DFT results

Crystal	Space group	Case	Theory	Mean atomic volume [A^3/atom]
Ca3S2Te	P-3m1	biaxially strained by -0.75% in the (0001) plane	r²SCAN+D4	26